Within RPBE, the Cl impurity in a Σ5(001) twist boundary of FCC Ir (1.35 at/nm² of solute) (remark: the same calculation in r2SCAN missed its lab check) is found to have a ΔE_seg of the lowest-energy segregation site vs. the most stable bulk Ir site (negative = favourable) of -1.84 eV.